{"compound": "CaMg3O4", "space_group": "Cmmm", "system": "300 K", "method": "DFT (r2SCAN)", "grain-interior phonon thermal conductivity parallel to a at 100 nm grain size [W/mK]": 9.7, "lattice contribution to the thermal conductivity along b within one grain of size 100 nm [W/mK]": 9.6, "intragrain lattice thermal conductivity along c for a grain size of 100 nm [W/mK]": 11}
{"compound": "MnSnO4", "space_group": "I-4m2", "system": "at 600 K", "method": "r2SCAN+U", "grain-interior phonon thermal conductivity parallel to a at 100 nm grain size [W/mK]": 5.9, "lattice contribution to the thermal conductivity along b within one grain of size 100 nm [W/mK]": 5.9, "intragrain lattice thermal conductivity along c for a grain size of 100 nm [W/mK]": 3.3}
{"compound": "Gd5V2O12", "space_group": "C2", "system": "at 600 K", "method": "r2SCAN+U", "grain-interior phonon thermal conductivity parallel to a at 100 nm grain size [W/mK]": 2.8, "lattice contribution to the thermal conductivity along b within one grain of size 100 nm [W/mK]": 2.9, "intragrain lattice thermal conductivity along c for a grain size of 100 nm [W/mK]": 2.2}
{"compound": "YP5O14", "space_group": "C2/c", "system": "300 K", "method": "DFT (r2SCAN)", "grain-interior phonon thermal conductivity parallel to a at 100 nm grain size [W/mK]": 1.4, "lattice contribution to the thermal conductivity along b within one grain of size 100 nm [W/mK]": 1.4, "intragrain lattice thermal conductivity along c for a grain size of 100 nm [W/mK]": 1.2}
{"compound": "stannite CuZn2GaS4", "system": "600 K", "method": "DFT (r2SCAN)", "grain-interior phonon thermal conductivity parallel to a at 100 nm grain size [W/mK]": 3.3, "lattice contribution to the thermal conductivity along b within one grain of size 100 nm [W/mK]": 3.3, "intragrain lattice thermal conductivity along c for a grain size of 100 nm [W/mK]": 3.5}
{"compound": "YIn(AsO4)2", "space_group": "I-4m2", "system": "300 K", "method": "DFT (r2SCAN)", "grain-interior phonon thermal conductivity parallel to a at 100 nm grain size [W/mK]": 3.8, "lattice contribution to the thermal conductivity along b within one grain of size 100 nm [W/mK]": 3.8, "intragrain lattice thermal conductivity along c for a grain size of 100 nm [W/mK]": 5.0}
{"compound": "ZnTeO4", "space_group": "C2/c", "system": "300 K", "method": "DFT (r2SCAN)", "grain-interior phonon thermal conductivity parallel to a at 100 nm grain size [W/mK]": 4.7, "lattice contribution to the thermal conductivity along b within one grain of size 100 nm [W/mK]": 2.8, "intragrain lattice thermal conductivity along c for a grain size of 100 nm [W/mK]": 6.1}
{"compound": "PdSnF6", "space_group": "P-31c", "system": "300 K", "method": "DFT (r2SCAN)", "grain-interior phonon thermal conductivity parallel to a at 100 nm grain size [W/mK]": 2.5, "lattice contribution to the thermal conductivity along b within one grain of size 100 nm [W/mK]": 2.5, "intragrain lattice thermal conductivity along c for a grain size of 100 nm [W/mK]": 4.3}
{"compound": "Sr2GaSiP", "space_group": "P21/m", "system": "at 600 K", "method": "r2SCAN+rVV10", "grain-interior phonon thermal conductivity parallel to a at 100 nm grain size [W/mK]": 0.79, "lattice contribution to the thermal conductivity along b within one grain of size 100 nm [W/mK]": 2.0, "intragrain lattice thermal conductivity along c for a grain size of 100 nm [W/mK]": 0.77}
{"compound": "EuPS3", "space_group": "P2_1/c", "system": "300 K", "method": "DFT (r2SCAN)", "grain-interior phonon thermal conductivity parallel to a at 100 nm grain size [W/mK]": 0.89, "lattice contribution to the thermal conductivity along b within one grain of size 100 nm [W/mK]": 1.0, "intragrain lattice thermal conductivity along c for a grain size of 100 nm [W/mK]": 1.1}
{"compound": "BiSnBS4", "space_group": "P2_1", "system": "300 K", "method": "r2SCAN+rVV10", "grain-interior phonon thermal conductivity parallel to a at 100 nm grain size [W/mK]": 0.48, "lattice contribution to the thermal conductivity along b within one grain of size 100 nm [W/mK]": 1.2, "intragrain lattice thermal conductivity along c for a grain size of 100 nm [W/mK]": 0.38}
{"compound": "AgNiF6", "space_group": "P21/c", "system": "at 600 K", "method": "r2SCAN+U", "grain-interior phonon thermal conductivity parallel to a at 100 nm grain size [W/mK]": 3.0, "lattice contribution to the thermal conductivity along b within one grain of size 100 nm [W/mK]": 3.4, "intragrain lattice thermal conductivity along c for a grain size of 100 nm [W/mK]": 2.9}